Computed values

With DD-PBE0 on HSE06 geometries, we obtain for the nitrogen self-interstitial (N_i) in β-trisilicon tetranitride (P6_3/m) (spin-1/2 center with charge -2 and roughly C1 symmetry) (remark: this charge is never the stable one) a net spin on all the N atoms of 1.00 electrons and a net spin on all the Si atoms of 0.00 electrons.
Calculations on chromium at the zirconium position (Cr_Zr) in baddeleyite (zirconium oxide) (overall spin moment 0 μB when the defect charge is +2, 1 μB when it is +1) with r²SCAN (remark: the same atoms are lower as another defect; the spin is unsure; a lower electronic state was found; such barriers missed their lab check, and real ones can be far lower) yield a Marcus capture barrier (electron capture at charge +2) of 2.19 eV.
With r2SCAN+rVV10//rev-vdW-DF2, we obtain for HN(CH3)2_ad → N(CH3)2_ad + H_ad on RhSi(011) (MnP-type, Si-terminated, axes b < a < c) (remark: not checked against measurements) a reaction energy (each species adsorbed separately) of 0.23 eV.
Calculations on an N atom (in C8H25HfN4; bonded to 2 C and Hf, and to Hf of the surface) of reacted Hf(NMe2)4 (turned into C8H25HfN4 (with H from the slab, on Hf and O)) on hydroxylated m-HfO2(001) at a bridging OH coverage of 7.6 nm⁻² (coverage 0.95 × 10¹⁴ cm⁻²) with HSE06 ΔSCF on r2SCAN+rVV10 geometries (remark: not checked against measurements; other products may be lower) yield a core-level N 1s binding-energy shift (relative to N bonded to 2 C and Hf in gaseous Hf(NMe2)4) of -0.01 eV.
With B2GP-PLYP-D3(BJ)//ωB97X-D3(BJ), we obtain for the gas-phase dissociation InH2(NHtBu) → InH(NHtBu) + H (remark: not checked against measurements) a bond dissociation energy at 0 K of 2.95 eV.
With PBEsol + Boltzmann transport with a constant relaxation time, we obtain for PbPt2O4 (P-1) (r2SCAN-optimized geometry with lattice parameters a < b < c) (remark: the same calculation in r2SCAN missed its lab check on Hall coefficients for a constant mean free path; so anisotropic that a polycrystal's value can lie far from the mean) an ordinary weak-field Hall coefficient at 295 K (negative if electron-like) (averaged over directions) of 0.181 ×10⁻¹⁰ m³/C.
Calculations on the reaction SiICH2CHCH2* → CH2CHCH2* + SiI* on Si-terminated IrSi(011) (axes b < a < c) with rev-vdW-DF2 (remark: this method missed its lab check) yield an activation barrier from the adsorbed reactant of 0.97 eV.
With transition-state theory on r2SCAN+rVV10, we obtain for RuO4 adsorbed on a full inhibitor layer of (dimethylamino)trimethylsilane (bound by SiMe3(NMe2) → SiC5H14N* + ½ H2; 1.9 per nm²) on clean Ru(0001) (1.57 nm² supercell, gas pressure 10 Pa) (remark: not checked against measurements; the inhibitors move aside, over an unknown barrier; with estimated vibrations) a log10 of the equilibrium fractional coverage by the intact molecule, ignoring reactions (250 °C) of 0.0.
Calculations on the band of the antisymmetric Hf-Cl stretch of Cl bonded to Hf (one mode per cell) at the reacting site after the step N-H* + HfCl4 → N-HfCl3* + HCl on α-cristobalite SiO2(101) with a surface NH2 density of 4.9 nm⁻² (1.6 nm² supercell) with rev-vdW-DF2 (remark: such values missed their lab check in r2SCAN+rVV10; one of several forms of this termination; the product may have lower forms; less sure, as it couples to atoms that were held) yield a harmonic wavenumber of 307 cm-1.
With r2SCAN+rVV10, we obtain for one triplet O2 molecule in borophosphosilicate glass with three B and two P to 14 Si (modelled as Si28B6P4O75) (at one cell's bottleneck, in a ring of 9 Si, 2 B and 11 O atoms, centred 2.05 Å from the nearest atom of the undisturbed glass, closest contact O to B 2.48 Å) (remark: not checked against measurements; the glass is a bond-switching model; the search can miss sites where the gas takes an electron or reacts) a barrier to permeation (highest point of the easiest path through the glass, relative to the free gas) of 0.69 eV, a barrier to diffusion (highest point of the easiest path through the glass, relative to the lowest site) of 1.02 eV and a zero-point correction to the barrier to permeation of 0.05 eV.
Calculations on an In atom (with a share of the trapped electrons; neighbours O at 2.10, 2.24, 2.28, 2.31 and 2.35 Å; nearest metal Ga at 2.83 Å; 1.9 Å from the defect) at an O vacancy (charge 0; the missing O was bonded to 2 In and 2 Ga; nearest metals Ga at 1.8 Å, In at 1.9 Å, Ga at 2.2 Å, In at 2.7 Å and Ga at 3.3 Å) in In-Ga-O in the amorphous phase (In:Ga at. ratio 3:1) with HSE06 on r2SCAN geometries (remark: such values missed their lab check, which had only other elements; a learned potential made the glass; it may ionize in a larger cell) yield a quadrupole coupling C_Q of ¹¹⁵In of 176 MHz and a field-gradient asymmetry η of 0.53.
With r2SCAN+rVV10, we obtain for AlN (wurtzite), Zr content 6.25% of cation sites, compensating cation vacancies 2.08% of cation sites ((0001) epitaxial film, -2% biaxial strain, alloy modeled by one Al44Zr3N48 SQS) an effective coordination number of Al of 4.0, a mean bond length of Al of 1.874 Å, an effective coordination number of Zr of 3.9, a mean bond length of Zr of 2.034 Å, an effective coordination number of N of 3.9 and a mean bond length of N of 1.880 Å.
With HSE, we obtain for iridium at the indium position (Ir_In) in bixbyite indium sesquioxide (substitutional site 8a, coordination number 6 with O ligands, mean bond length at the site 2.18 Å) (remark: a lower state may be missing) a zero phonon line (electron capture at charge +2) of 1.48 eV, a relaxation energy (electron capture at charge +2) of 0.72 eV, a mean phonon energy (electron capture at charge +2) of 70 meV, a lower bound on the Huang Rhys factor (electron capture at charge +2) of 10.2, a classical barrier to nonradiative capture (electron capture at charge +2) of 0.20 eV and an emission peak if radiative (electron capture at charge +2) of 0.76 eV.
Calculations on ZnO (hexagonal, P63mc) with 6.25% Mg occupancy on the Zn site (2.6×10²¹ cm⁻³) (neutral dopants in a periodic supercell, undoped r2SCAN lattice parameters, without SOC) with HSE06 on r2SCAN geometries (remark: not checked against measurements) yield a shift of the valence band edge on doping (aligned at the host's cores) of -0.051 eV, a spectral weight kept by the valence band edge of 94 %, a share of the valence band edge on Mg of 0.1 %, a shift of the conduction band edge on doping (aligned at the host's cores) of 0.080 eV, a spectral weight kept by the conduction band edge of 99 % and a share of the conduction band edge on Mg of 1.3 %.
Calculations on the reaction Zn* + 2 F* + CH3SH(g) → Zn vacancy + ZnF(SCH3)(g) + HF(g) at a top Zn atom (originally bonded to 4 F and 1 O) on fluorinated wurtzite ZnO(10-10), with 11.9 F per nm² (1.34 nm² cell) with rev-vdW-DF2//r2SCAN+rVV10 (remark: r2SCAN+rVV10 missed its lab check on which materials etch; the surface is metastable, as it has a lower form) yield an overall reaction energy per atom removed of 1.94 eV.
With r2SCAN+rVV10, we obtain for a free-standing (111) slab of polar orthorhombic (Pca21) Hf0.5Zr0.5O2 with 5 cation layers (polar axis: c, ordering: alternate Hf/Zr planes, positive face: F⁻ added, negative face: O → F, count on each face: 1 per 45 Å² cell) (remark: not checked against measurements) a mean bond length in cation layer 1 (counted from the polarization's positive face) of 2.123 Å, a mean bond length in cation layer 2 (counted from the polarization's positive face) of 2.139 Å, a mean bond length in cation layer 3 (counted from the polarization's positive face) of 2.140 Å, a mean bond length in cation layer 4 (counted from the polarization's positive face) of 2.139 Å and a mean bond length in cation layer 5 (counted from the polarization's positive face) of 2.115 Å.